DFT results

hydroxylated (101) face of α-cristobalite SiO2 with 4.9 OH nm⁻² present as single silanols, band of the C-C stretch of CH bonded to two C and Ru (mixed with the bend of CH bonded to two C and Ru; the lower in wavenumber of 2 such; 2 modes per cell) at the reacting site before the step O-Ru(EtCp)* + N2H4 → O-Ru(NHNH2)* + EtCpH (earlier: Ru(EtCp)(dmpd) binds at O-H and loses dmpd as Hdmpd; dmpd = 2,4-dimethylpentadienyl), 1.6 nm² surface cell | rev-vdW-DF2 (remark: not checked against measurements) | integrated IR absorption intensity per cell, polarised along the surface normal 0.7 km/mol
the reaction RhCl(CO)* → RhCl* + CO* on Rh(100) | r2SCAN+rVV10//rev-vdW-DF2 (remark: this method puts whole depositions too far uphill) | reaction energy relative to isolated adsorbed species, without coadsorbate interactions 0.17 eV
first intermediate in the aqueous cleavage of the Si-O bond of Si(OSiH3)(OH)2-OH (a cluster model of SiO2) by HF with HCl, 3 further explicit waters, etchant at 1 mol/L, its parts already together, associative path; at this point: adduct | ωB97M-V/SMD//B3LYP-D4 | Wiberg index of the scissile Si–O bond to the leaving group 0.73 | IAO atomic charge at the Si centre 1.93 e | IAO charge q(O) of the leaving atom -0.91 e | Wiberg bond index (WBI) for the new Si-F bond 0.51
amorphous In-Ga oxide (In:Ga = 1:2), Ga atom (bonded to 5 O; 3.90 Å from the defect) at an O vacancy with two H 3.5 and 4.1 Å away (charge 0; as two H on metals; the missing O was bonded to 1 In and 2 Ga; the metals nearest to the vacant site are Ga at 2.0 Å, In at 2.0 Å, Ga at 2.3 Å, In at 3.0 Å and In at 3.5 Å) | r²SCAN (remark: not checked against measurements; a learned potential made the glass; with the core hole its sign may differ) | initial-state contribution to the Ga 1s binding energy shift from the average over Ga atoms in the defect-free film -0.27 eV | initial-state ΔBE(Ga 1s) vs. the same atom without the defect -0.02 eV
initially clean NiSi(010) (Pnma setting, b the shortest axis) after adsorption of 3.5 O/nm², 1.13 nm² supercell | r2SCAN+rVV10 (remark: a rebuilt layer, which a real surface needn't reach; from a provisional projection; the starting surface has a lower form) | bond-averaged ICOHP before surface treatment for the surviving backbonds to Ni and Si of a surface Si atom to which the treatment attaches 1 O -2.22 eV | mean ICOHP of the unbroken Si–Ni and Si–Si backbonds after surface modification (surface Si bound to 1 of the added O atoms) -2.20 eV
baddeleyite-type HfO2, (Sc_Hf + Mg_Hf) complex, charge 0, spin 1/2, about C1 symmetry, nucleus: Sc with 7 O at 2.10 to 2.28 Å, part of the defect, 2.28 Å from the atom with the most spin | PBEsol on HSE06 geometries (remark: not checked against measurements) | nuclear quadrupole coupling constant of ⁴⁵Sc -16.0 MHz
hexagonal La2O3, (V_O + Al_La) complex, charge +1, at a 6-fold site of O, C1 but nearly Cs symmetry, local vibrational mode: the highest of 4 | r²SCAN | fraction of the mode's kinetic energy localized on the defect's Al atom 0.43 | mode kinetic energy fraction on O at 1.80 Å from the defect Al atom (higher value of 2 such neighbors) 0.34 | proportion of the vibrational mode's kinetic energy carried by an O neighbour 1.80 Å away from the Al of the defect (lesser share of 2 such neighbours) 0.17 | angle of the mode eigenvector to the crystallographic c axis at the defect's aluminum atom 85 degrees
bare Cu(111), reaction Si2H6 → SiH3* + SiH3* (dissociative adsorption), 0.88 nm² cell | r2SCAN+rVV10 (remark: this method missed its lab check on barriers; the saddle may be that of another motion) | E_a from the adsorbed state 0.09 eV | apparent activation energy (TS relative to the separated reactants) -1.41 eV | E_a,rev 0.03 eV | overall barrier height, largest energy difference between any state and a later, higher one 0.09 eV
amorphous Ga-Zn mixed oxide with a molar Ga-to-Zn ratio of 1:2, O atom (of a hydroxyl; neighbours Ga at 1.88 Å (which has 4 O), Zn at 1.98 Å (4 O), Zn at 2.24 Å (5 O); H at 1.003 Å; 1.0 Å from the defect) at interstitial H (charge +1; as a hydroxyl; nearest metals Ga at 2.4 Å, Zn at 2.5 Å, Zn at 2.5 Å, Zn at 2.6 Å and Zn at 2.8 Å), 1 eV smearing, energy calibration from the experimental ZnO peak position | r2SCAN with a full core hole (remark: such values missed their lab check; a learned potential made the glass; includes a lasting rearrangement of the glass) | O K-edge absorption onset at a cross section of 0.25 Mb 534.27 eV | absorption-weighted mean photon energy ⟨E⟩ at the O K edge from 528 to 548 eV 539.64 eV | photon energy of the 1st of 2 absorption maxima at the oxygen K edge 537.1 eV | O K-edge NEXAFS peak energy (2nd peak out of 2) 539.5 eV
strontium-doped Hf0.5Zr0.5O2 in the polar Pca2_1 phase, Sr on 3.12% of cation sites with compensating V_O on 1.56% of O sites, (001) film with ε_xx = ε_yy = +1% in the film plane, one Zr16Hf15SrO63 SQS supercell, all polar units switched together via the tetragonal phase | LDA (remark: not checked against measurements) | ferroelectric switching barrier 53.6 meV per formula unit | energy difference between the reversed and initial states at fixed dopant positions 24.2 meV per formula unit | spontaneous polarization P_s (half the switched charge along c) 48.6 μC/cm2
C (space group Fd-3m, cubic), oxygen replacing carbon at the Frank partial dislocation bordering an inserted extra plane, Burgers vector 1/3⟨111⟩, line along ⟨110⟩, fault plane (111), core structure: 5/7 ring, with every atom fourfold, one defect per 10.1 Å of line | r²SCAN | nearest-neighbour distance of O in the bulk, charge state 0 1.42 Å | Löwdin charge of O in the bulk, charge state 0 -0.28 e | ΔV_rel (bulk, q = 0) 4.3 Å3
aqueous wet-etch step in which water breaks the Si-F bond of the post-halogen-etch silicon model cluster Si(SiH3)3-F, 1 M etchant, no further explicit water, direct path not via an adduct | PBE0-D3(BJ)/SMD//B3LYP-D4 (remark: this method missed its lab check) | overall free-energy barrier ΔG‡ (25 °C, largest climb from the reactants or any earlier minimum) 130.2 kJ mol⁻¹ | log10 of the pseudo-first-order Eyring rate constant per bond in s⁻¹ at 25 °C in pure water -10.0